First-principles data

copper (space group Fm-3m, no. 225), W_Cu–S_Cu defect pair, separated by 4.55 Å, their lattice sites by 4.37 Å, 2 host atoms adjacent to both, 108-site supercell
functional: DFT-r2SCAN
change in the relaxation volume on pairing: 0.0 Å³
largest displacement of a host atom: 0.06 Å
Bader charge of W: 0.56 e
shortest W-Cu distance: 2.56 Å
displacement of W off the lattice site: 0.02 Å
Bader charge of S: -0.75 e

aluminium (space group Fm-3m, no. 225), F-O complex (off-center substitutional F at the Al site, interstitial O), 108-site supercell, F–O distance 3.21 Å, no shared host neighbors, F coordinated by 3 Al and O by 3 Al
functional: DFT-r2SCAN
change in the relaxation volume on pairing: -1.0 Å³
largest displacement of a host atom: 0.15 Å
Bader charge of F: -1.04 e
shortest F-Al distance: 1.94 Å
displacement of F off the lattice site: 1.50 Å
Bader charge of O: -1.76 e

iridium (space group Fm-3m, no. 225), pair of N atoms occupying interstitial sites, 108-site supercell, N–N distance 2.21 Å, 2 shared host neighbors, each N coordinated by 4 Ir
functional: DFT-r2SCAN
change in the relaxation volume on pairing: -0.2 Å³
largest displacement of a host atom: 0.29 Å
Bader charge of N: -0.83 e
shortest N-Ir distance: 1.88 Å